Simulation summary

formula & symmetry & theory & remark & density of states within about 0.4 eV of the Fermi level [states/eV per atom] \\
\hline
SrAuP & Immm & r²SCAN+SOC & doubtful & 0.097 \\